Calculated properties

We ran r2SCAN on Mg5InSb4 (Cm, #8) and found that its energy of formation is -0.40 eV per atom.
We ran r2SCAN on Mn3Ni9Cd8In (Pm, #6) and found that its mean surface energy of the equilibrium shape is 0.83 J/m², its share of the equilibrium shape on its main form of face is 35 %, its flatness of the equilibrium shape is 1.06, its elongation of the equilibrium shape is 1.66, its sphericity of the equilibrium shape is 0.85 and its formation energy of a 5 nm particle is 0.123 eV per atom.
When VO2 (Pbca) is calculated with HSE06, the calculated band gap is 1.72 eV. Measurements on VO2 (phase not stated) find a band gap of 0.61 eV (semiconducting phase, from analysis of transport data, electrical measurements).
When Zn2Sc3In5Sn2O18 (P3, #143) is calculated with r2SCAN, the energy of formation is -2.28 eV per atom.
We ran r2SCAN on ordered Ta0.5Nb0.5N (Imm2, #44) and found that its calculated band gap is 0.00 eV.
When an aluminum nitride(010) slab (Cmc2_1, #36) is calculated with r2SCAN, the ionization potential is 5.90 eV. Measurements on AlN (P63mc) find an ionisation energy of 9.5 eV (air-exposed epitaxial film, unchanged after sputter and anneal, synchrotron ARUPS).
When silver aluminium sulfide (Pmc2_1, #26) is calculated with HSE06, the calculated least direct gap is 2.90 eV. In experiments on AgAlS2 (chalcopyrite, I-42d), the band gap is 3.13 eV.
We ran r2SCAN on CoNiPt4 (P3m1, #156) and found that its bulk modulus is 241 GPa.
We ran r2SCAN+rVV10 on LiTlMg2Zn4S8 (P-4, #81) and found that its net moment is 0.00 μB per atom.
When MAX-phase Ti2GaN is calculated with r2SCAN, the density is 5.78 g/cm³, the energy above competing phases is -41 meV/atom, the cohesive energy is 5.57 eV/atom and the states at Fermi level is 0.41 per eV per atom. Measurements on Ti2GaN (P63/mmc) find a density of 5.73 g/cm³ (hexagonal, calculated from lattice parameters).
We ran r2SCAN+rVV10 on SrSn2Se5 (Pbam, #55) and found that its energy of formation is -0.86 eV per atom.
We ran r2SCAN on a Ni4Zn3Ge(111) slab (Im-3m, #229) (non-spin-polarized) and found that its surface energy is 1.69 J/m².
We ran r2SCAN+U on Fe9O14 (P2_1/c, #14) and found that its net moment is 0.00 μB per atom.
When Cs2RbAl2AsSe3 (P2_12_12_1, #19) is calculated with G0W0@r2SCAN, the calculated band gap by G0W0 is 3.17 eV.
We ran r2SCAN+rVV10 on a copper iodide(010) slab (Cmcm, #63) and found that its ionization potential is 4.86 eV. Experimentally, CuI (F-43m) has an ionisation energy of 6 eV (photoemission threshold).
When KTaMoSe4 (Pmm2, #25) is calculated with r2SCAN+rVV10, the net moment is 0.00 μB per atom.